First-principles data

- MgO in Fm-3m, Os on Mg's site, charge +3, spin 3/2, about Oh symmetry, nucleus: Os with 6 O at 1.96 to 1.97 Å, part of the defect and with the most spin: PBEsol on HSE06 geometries (remark: transition-metal guests' couplings missed their lab check; much of the isotropic part may be the PAW potential's error; the PAW potential made test molecules' isotropic parts too large; the orbital term is left out, and may be large; the isotropic part lacks core polarization) ¹⁸⁹Os isotropic hyperfine coupling constant -208 MHz
- monoclinic ZrO2 in P21/c, Be on Zr's site, charge 0: r2SCAN (remark: metastable, as the same atoms form a lower defect) O Bader charge (one atom, 4.3 Å from the defect center) -1.35 e, O Bader charge (one atom, 5.9 Å from the defect center) -1.34 e
- hydrogen interstitial (H_i) in the vicinity of the interface between HfO₂/SiO₂ and Si₀.₇₅Ge₀.₂₅(001) coherently strained to silicon, 3.7 Å into the Si0.75Ge0.25 from interface 1, the upper (001) face of Si0.75Ge0.25 against SiO2, bonded to 2 Si at charge +1, bonded to 1 Si at charge -1, Fermi level at the VBM of Si0.75Ge0.25, against H2 molecules: HISS (remark: one site in one model; not checked against measurements) formation energy of the +1 charge state 0.88 eV, formation energy of the 0 charge state 1.63 eV, formation energy of the -1 charge state 2.47 eV
- rutile titanium(IV) oxide in P4₂/mnm, nickel substitutional on titanium, charge -1, spin 1/2, about C2h symmetry, nucleus: Ti with 6 O at 1.86 to 2.01 Å, 3.53 Å from the atom with the most spin, mean of 4 alike: DD-PBE0 on HSE06 geometries (remark: hardly checked against measurements for such a metal) ⁴⁷Ti isotropic hyperfine coupling constant 0.55 MHz, axial component of the ⁴⁷Ti hyperfine tensor, (A∥ − a_iso)/2 0.36 MHz
- B diffusion along the (10-11)[1-210] symmetric tilt grain boundary in hcp Ru: PBEsol (remark: the same calculation in r2SCAN missed its lab check) segregation energy relative to the most stable site in bulk Ru (negative = favourable) -0.55 eV
- CH₃C(CH₃)NCHCHN dissociation into CH₃C(CH₂)NCHCHN and H on NiAl(100): non-spin-polarized r2SCAN+rVV10//rev-vdW-DF2 in VASP (remark: the same calculation in rev-vdW-DF2 missed its lab check; these minima needn't be the lowest) forward E_b with the local minimum just ahead of the TS on the path as initial state 0.665 eV, reverse barrier from the local minimum just after the transition state 0.505 eV
- the reactant complex of the gas-phase ligand exchange Mo(CH3)Cl3 + Al(CH3)3 → Mo(CH3)2Cl2 + Al(CH3)2Cl, triplet: ωB97M-V//ωB97X-D3(BJ) (remark: not checked against measurements) enthalpy relative to the separated reactants at 298 K -36.0 kJ mol⁻¹
- monoclinic HfO2(001) between Ti3AlC(001) electrodes, Hf atom (bonded to 4 O at 1.96 to 2.34 Å, 1 Al at 3.05 Å and 1 La at 3.33 Å; bonded to the added La; 2.8 Å into the monoclinic HfO2(001) from the electrode's outer plane) at La on Ti's site (0.5 Å outside the electrode's outer plane) in a stack: r2SCAN ΔSCF (remark: atoms' shifts narrowly missed their lab check; one small model of the interface; atoms move off their sites; the stack's own moments are left out; without the defect, a final state screened by an electron from the metal, up to 1 eV under the poorly screened one; a final state screened by an electron from the metal, up to 1 eV under the poorly screened one; the frozen core made Hf's shifts 21% too large in test molecules) ΔBE (Hf 4f, same atom, with defect minus without) -0.31 eV
- interstitial O near the interface of amorphous HfO2 on amorphous Al2O3, 0.1 Å into the amorphous Al2O3 from interface 2, bonded to 1 Al + 2 Hf + 1 O at charge 0, bonded to 1 Al + 2 Hf at charge -2, Fermi level at the VBM of amorphous HfO2, against O2 molecules: r2SCAN (remark: one site in one model; not checked against measurements) formation energy of the -2 charge state 2.51 eV
- N at the Σ5 (210)[001] symmetric tilt grain boundary in fcc Au, one solute atom per 0.76 nm²: r2SCAN (remark: not checked against measurements) ΔE_seg,FS of an interstitial solute from bulk Au, no solute repositioning after cleavage (negative if bound) -1.18 eV
- the reaction Ni(Me-amd)2(g) + 7 CH3CH(CH3)OH(g) → Ni(s) + 7 CH3C(CH3)O(g) + 2 N2(g) + 8 CH4(g), Me-amd: N,N'-dimethylacetamidinate: rev-vdW-DF2 (remark: this method missed its lab check, putting depositions too far uphill) reaction energy (electronic) -1.93 eV, free energy change of the reaction at 200 °C, 1 bar of each gas -9.53 eV, free energy change of the reaction at 300 °C, 1 bar of each gas -10.89 eV, free energy change of the reaction at 400 °C, 1 bar of each gas -12.24 eV
- the reaction SiHCl3* → SiHCl2* + Cl* on Co/Si-terminated CoSi(100) precovered with 13.7 Si per nm², 1.17 nm² cell: optB88-vdW//rev-vdW-DF2 (remark: the same calculation in rev-vdW-DF2 missed its lab check on clean surfaces' barriers; the saddle is mainly another motion than the bond's breaking) forward activation barrier from the adsorbed reactant 0.63 eV, transition-state energy relative to the separately adsorbed products 1.74 eV, TS energy vs. gas-phase reactant 0.08 eV
- H interstitial close to the Si(111)/Si₃N₄ interface, d = 0.1 Å from interface 2 into a-Si₃N₄, bonding: 1 N (q = +1), 1 Si (q = -1): HSE06 (remark: one site in one model; this method missed its lab check; includes rebonding) optical (vertical) transition level ε_opt(0→+1) above the valence band edge of Si 0.07 eV, E(q = +1, geometry of q = 0) − E(q = +1, relaxed geometry) 0.55 eV, ΔQ (+1/0) 6.7 amu^½ Å
- amorphous In-Zn oxide (In:Zn = 2:1), Zn atom (bonded to 4 O; to 5 O without the defect; 3.80 Å from the defect) at interstitial H (charge -1; as a hydroxyl; nearest metals Zn at 2.4 Å, Zn at 2.6 Å, In at 2.7 Å, In at 2.8 Å and In at 2.8 Å): LAK on r2SCAN geometries (remark: such values missed their lab check; a learned potential made the glass; it may ionize in a larger cell; metals trap two of the electrons, and in HSE06 such forms are almost never as stable as charge +1) C_Q(⁶⁷Zn) -22.6 MHz
- clean (101̄0)-oriented AlN surface, surface Al atom (bonded to 3 N, and to Cl of the adsorbate; level with the adsorbate-free surface's top heavy atom; one of 2 alike) beside reacted Si2Cl6 (split into Cl4Si2 (on Al and N) and 2 × Cl (on Al)), at a coverage of 1.08/nm²: r2SCAN on r2SCAN+rVV10 geometries (remark: other products may be lower) Al Bader charge (ground state) 2.40 e, Bader atomic charge q(Al) in the core-hole final state, hole charge counted 2.53 e, max–min spread in initial-state Al 2p3/2 chemical shifts among like atoms 0.05 eV
- cubic Y2O3 in Ia-3, Zr on Y's site next to a vacancy of Y, charge -1, spin 1/2, on the Y site with 6 O at a mean 2.28 Å and the Y site with 6 O at a mean 2.28 Å, about C1 symmetry, nucleus: Y with 6 O at 2.23 to 2.32 Å, 2.3 Å from the atom with the most spin: DD-PBE0 on HSE06 geometries (remark: this charge is never the stable one; the isotropic part lacks core polarization) ⁸⁹Y Fermi contact coupling a_iso 6.56 MHz, ⁸⁹Y dipolar hyperfine coupling constant T (A∥ = A_iso + 2T) -0.42 MHz
- bond scission in SiH₃N(CH₃)₂* to give N(CH₃)₂* and SiH₃* on Si-terminated TaSi₂(101̄2) with a pre-existing F adlayer of 15.7 atoms per nm², surface cell area 1.53 nm²: r2SCAN+rVV10//rev-vdW-DF2 (remark: the same calculation in rev-vdW-DF2 missed its lab check on clean surfaces' barriers; the layer has a lower arrangement that the search missed; the barrier may be too high, as the path starts above the reactants' lowest state; the surface itself rearranges; counts from the reactant's rearranged layer; the top may be too high, as its layer is in a higher form than the reactant's; the search may have missed a lower arrangement of the layer; may include a further rebuilding of the surface; only an estimate, as no saddle converged; it binds differently on the clean surface) transition-state energy relative to that on the clean surface, both referenced to the gas phase 2.67 eV
- reaction RhCl(CO)2* → RhCl(CO)* + CO* on Si-terminated MnP-type RhSi(011) (axes b < a < c) precovered with 7.6 I per nm², surface cell area 1.58 nm²: RPBE//rev-vdW-DF2 (remark: the layer rearranges into a higher form than its reference, and a lower one may exist; it binds differently on the clean surface) transition-state energy relative to that on the clean surface, both referenced to the gas phase 4.00 eV
- gallium monoarsenide (GaAs) in F4̄3m, periodically ordered alloy containing 1 Mn_Ga per 8 Ga lattice sites, neutral Ga₇MnAs₈ supercell, space group F4̄3m, (111)[112̄] shear, all other stress components relaxed: r2SCAN strain normal to the shear plane at 21% shear strain -0.3 %, strain normal to the shear plane at 24.5% shear strain -0.4 %, strain normal to the shear plane at 28% shear strain -0.6 %, strain normal to the shear plane at 31.5% shear strain -0.8 %, strain normal to the shear plane at 33.3% shear strain -0.9 %, strain normal to the shear plane at 35% shear strain -1.0 %
- Ti replacing Sc at the coincidence heterointerface of Al₃Sc(111) and the N-terminated (111) face of TiN, 1 solute per 0.87 nm², 1:4 surface unit cell match, twist angle 0°, TiN strain -3.4% and -3.4%: RPBE (remark: the same calculation in r2SCAN missed its lab check; an idealized interface, with no sites tried inside the TiN; the conductor would break within itself first) ΔW_sep per solute atom (Rice-Wang), solute on the TiN fracture surface, negative for embrittlement -1.84 eV
- one Si atom on suspended h-BN monolayer with a four-atom hole around a removed N and its three neighbours, 6 rim dangling bonds each capped by one H, at the maximum of the minimum-energy path through the sheet: HSE06-D3(BJ) on r2SCAN+rVV10 geometries calculated occupied–unoccupied gap at the Brillouin-zone centre (74-atom periodic sheet) 1.57 eV
- IrH(PF₃)₄* → IrH(PF₃)₃* + PF₃* on Ir(111) precovered with 5.0 P atoms/nm², surface cell area 1.61 nm²: harmonic transition-state theory on RPBE//rev-vdW-DF2 reactive sticking coefficient at 300 °C (log10) -21.6
- α-Al2O3 in R-3c, Ni on Al's site, net spin 1 μB at charge 0 and 2 μB at charge -1: DD-r2SCAN (remark: a lower electronic state was found; such values missed their lab check) energy released on relaxing charge state 0 from the equilibrium geometry of charge state -1 to its own 1.28 eV, Huang–Rhys S of the final charge state 0 after a vertical transition at the geometry of charge state -1 17, accepting-mode phonon energy ħΩ for charge state 0, along the 0/-1 configuration coordinate 64 meV, energy released on relaxing charge state -1 from the equilibrium geometry of charge state 0 to its own 1.49 eV, Huang–Rhys S of the final charge state -1 after a vertical transition at the geometry of charge state 0 21, accepting-mode phonon energy ħΩ for charge state -1, along the 0/-1 configuration coordinate 65 meV
- W–O bond cleavage in WO₂(OH)-OWO₂OH (a cluster model of WO₃) by OH⁻ in aqueous solution, 1 M etchant, +6 explicit H2O, hydrolytic cleavage: ωB97M-V/SMD//B3LYP-D4 (remark: this method missed its lab check; includes the metal's uptake of water; the metal may hold too few waters; forms with a further bridge, which can be much lower, were left out) ΔE_elec of the reactant complex vs. separated reactants -214.4 kJ mol⁻¹, electronic barrier to W–O bond scission measured from the separated reactants -173.9 kJ mol⁻¹
- tetragonal polymorph of ZrO₂ (P42/nmc) with 6.25% of its cation sites taken by Mg and 6.25% by W, zero pressure, one Zr₂₈Mg₂W₂O₆₄ SQS: PBEsol (remark: not checked against measurements; the tetragonal cell is distorted, and is tetragonal only on average) ε_∞ (mean) 5.49
- 4H-carborundum, interstitial carbon neighboring a titanium substitutional on silicon, global-minimum configuration found for each charge state: HSE06 (remark: not checked against measurements) ΔE^f (q = +2, E_F = E_v, hydrostatic, ΔV/V_0 = -1.5%) 316 meV, ΔE^f (q = +2, E_F = E_v, hydrostatic, ΔV/V_0 = +1.5%) -308 meV, E_form(ε_biax = -2%) − E_form(ε_biax = 0), (001) plane, q = +2, E_F = E_V 1217 meV, E_form(ε_biax = +2%) − E_form(ε_biax = 0), (001) plane, q = +2, E_F = E_V -924 meV, ΔE_form (-1% strain, uniaxial stress ∥ [100], q = +2, E_F at VBM, most stable orientation) 311 meV, ΔE_form (+1% strain, uniaxial stress ∥ [100], q = +2, E_F at VBM, most stable orientation) -173 meV
- bare Mo(110), C atom (bonded to H and 2 C, and to 2 Mo of the surface; one of 3 alike) of intact adsorbed MgCp2, coverage 0.89 per nm²: r2SCAN+rVV10 (remark: partly dissociated, with a bond stretched by over 18%) bond length d(C-H) 1.09 Å, shortest C–C bond length 1.48 Å, length of the longest carbon–carbon bond 1.50 Å, shortest C(adsorbate)–Mo(surface) bond length 2.30 Å, longest adsorbate–surface C–Mo bond 2.56 Å, height relative to the topmost heavy atom of the surface before adsorption 2.1 Å
- hydroxylated hexagonal La₂O₃(0001) at a coverage of 10.0 OH per nm², reaction OH* + NH3 → NH2* + H2O (surface group's replacement), 1.20 nm² surface cell: r2SCAN+rVV10 (remark: the saddle covers only a later part of the step) ZPE shift of the forward reaction barrier, from the adsorbed state -0.14 eV, zero-point energy correction to the transition-state energy relative to the separated reactants -0.04 eV
- H-terminated Si(110) (one H per surface Si atom), etch step (*Si)(*SiH)2Si• + SF4(g) → (*Si)(*SiH)2SiF + SF3(g) (the dangling bond taking F from SF4), 1.25 nm² surface cell: r2SCAN+rVV10 (remark: this method missed its lab check on barriers; semilocal DFT tends to lower or remove radicals' barriers) activation energy from the adsorbed state 0.42 eV, transition-state energy minus the sum of the isolated reactant energies -0.07 eV, activation energy of the reverse reaction starting from the adsorbed products 1.86 eV, overall barrier height (greatest energy of any state above any preceding one, desorption steps included) 0.42 eV
- Hf₀.₅Zr₀.₅O₂ in the tetragonal P42/nmc structure with Sr replacing 3.12% of the cations, charge-balanced by vacancies on 1.56% of the O sites, lattice-matched to the polar phase's (001) plane under -3% biaxial strain, own minimum-energy orientation, cation disorder from a single Zr₁₆Hf₁₅SrO₆₃ SQS: PBEsol (remark: the same calculation in r2SCAN+rVV10 missed its lab check) energy relative to the polar orthorhombic Pca2_1 film 10.4 meV per formula unit
- OH-terminated α-cristobalite SiO₂(101) with 4.9 single Si-OH groups per nm², band of the antisymmetric deformation of CH3 bonded to Si (6 modes per cell) at the reacting site before the step O-SiMe3* + AlCl3 → O-AlCl2* + SiMe3Cl (earlier: SiMe3(NMe2) binds at O-H and loses NMe2 as HNMe2), cell area 1.6 nm²: PBEsol (remark: not checked against measurements; rough, from few k-points) total in-plane IR intensity per cell (both components added) 6.5 km/mol
- NbSi2 in P6222, free-standing 1.2 nm thick (10-10) film, 17 atomic layers, both faces Si-terminated and cut 0.66 Å above the next Si layer, 300 K, current along [0001]: r2SCAN (remark: not checked against measurements) ballistic-limit G/W (chemical potential shift Δμ = -0.2 eV) 3.47 G₀/nm, ballistic-limit G/W (chemical potential shift Δμ = -0.1 eV) 4.17 G₀/nm, ballistic-limit G/W (chemical potential shift Δμ = +0.1 eV) 4.70 G₀/nm, ballistic-limit G/W (chemical potential shift Δμ = +0.2 eV) 3.54 G₀/nm